DFT results

Compound & Space group & Theory & m_e* [m₀] \\
\hline
novgorodovaite (Ca2(C2O4)Cl2·2H2O) & - & DFT-r2SCAN & 4.00 \\
RbCeNiS3 & Cmcm & r²SCAN+rVV10 & 9.50 \\
Tl3Cd2NiF9 & P-3m1 & r²SCAN+U & 0.63 \\
CuPaSn2S5 & Cmc21 & r²SCAN+rVV10 & 8.90 \\
Rb2KAt3 & P-3m1 & r²SCAN+rVV10 & 0.28 \\
Rb2ReF6 & P-3m1 & DFT-r2SCAN & 31.00 \\
Cu2Mn3Ti(PO4)6 & P1 & r²SCAN+U & 4.80 \\
K2VBr2Cl4 & I4/m & r²SCAN+U+rVV10 & 2.80 \\
Ca2P2Se6 & P2_1/c & DFT-r2SCAN & 1.50 \\
Ca8As5I & I-4 & r²SCAN+rVV10 & 1.80 \\
Tl3SmAc2Se6 & C2/m & r²SCAN+rVV10 & 0.85 \\
SmAsO4 (samarium arsenate) & I4_1/amd & DFT-r2SCAN & 0.48 \\
Sr3OsN3 & P6_3/m & DFT-r2SCAN & 2.80 \\
LiTaTe3O12 & P1 & DFT-r2SCAN & 0.79 \\
C4HBr2NO2 & P21/c & r²SCAN+rVV10 & 6.50 \\
Ca2SeAt2 & R-3m & r²SCAN+rVV10 & 0.76 \\